Calculated properties

SiMe3(OH) adsorbed on bare NiSi(010), in the setting Pnma, whose b is the shortest axis, non-dissociative adsorption, θ = 0.89 nm⁻²
functional: r2SCAN+rVV10
remark: the thin slab distorts; the surface is metastable, as it has a lower form
shortest bond from adsorbate O to surface Si: 1.81 Å
largest change in Si-O bond length on adsorption: 0.086 Å
largest change in O-H bond length on adsorption: 0.046 Å
largest change in Si-C bond length on adsorption: -0.019 Å

HCOOH on clean CoSi2(111) with a Si-Co-Si trilayer termination, non-dissociative adsorption, θ = 0.91 nm⁻²
functional: rev-vdW-DF2
remark: at best metastable, as a reacted form is lower in r2SCAN+rVV10
shortest bond from adsorbate O to surface Si: 1.88 Å

dmap adsorbed on Si-terminated NiSi2(111), dmap: 1-dimethylamino-2-propoxide
functional: rev-vdW-DF2
shortest bond from adsorbate O to surface Si: 1.68 Å
shortest bond from adsorbate N to surface Si: 2.17 Å
longest C-C bond length within the adsorbate: 1.54 Å
C-O bond length within the adsorbate: 1.44 Å
longest C-N bond length within the adsorbate: 1.50 Å

atomic O adsorbed on Si0.5Ge0.5(100)-(2×1), with one Cl on each dimer atom, coverage 0.82 per nm²
functional: r2SCAN+rVV10
remark: one random arrangement of the alloy; a bond of the surface opens
shortest bond from adsorbate O to surface Si: 1.63 Å